First-principles data

According to r²SCAN+rVV10 with HSE06 band edges, H at an interstitial site ($\mathrm{H_{i}}$) in Ba$_{2}$ZnSb$_{2}$ in Ibam, No. 72 (in the growth that favours it most) has a formation energy (charge +1, Fermi level at VBM) of 1.08 eV and a formation energy (charge -1, Fermi level at VBM) of 1.67 eV.